crystal  symmetry  system  theory  remark  lattice thermal conductivity at 200 K [W/(m K)]  lattice thermal conductivity at 400 K [W/(m K)]  lattice thermal conductivity at 600 K [W/(m K)]
4H-silicon carbide  P6₃mc  Mn at an interstitial site (Mnᵢ), 4H, q = +1, n_def = 1×10²⁰ cm⁻³, without phonon-carrier scattering, isotropic average  HSE06 (partly with r²SCAN force constants) + T-matrix and Boltzmann transport  the same calculation in r2SCAN missed its lab check on dopants that give free carriers; the defect's scattering is probably a little low  391  171  115